Calculations on ordered MgSe₀.₅S₀.₅ in R3̄m with r2SCAN meta-GGA yield a bulk modulus of 72 GPa. Calculations on xenotime-type scandium arsenate with r2SCAN meta-GGA yield a bulk modulus of 162 GPa. With DFT (PBEsol), we obtain for O1 Sn3 Zr5 in P6₃/mcm a bulk modulus of 133 GPa. With r2SCAN+rVV10, we obtain for Au2I3Cl in P-1 a bulk modulus of 14 GPa. Calculations on As1 Ni1 V1 in Pnma with r2SCAN meta-GGA yield a bulk modulus of 153 GPa. With r2SCAN meta-GGA, we obtain for Cu1 In3 Sb2 Te2 in P4̄m2 a bulk modulus of 46 GPa. Calculations on CuAu-type copper indium sulfide with r2SCAN meta-GGA yield a bulk modulus of 74 GPa. Experimentally, CuInS2 (chalcopyrite, I-42d) has a bulk modulus of 71.1 GPa. Calculations on Ba4 Fe4 O11 in Amm2 with r2SCAN meta-GGA yield a bulk modulus of 116 GPa.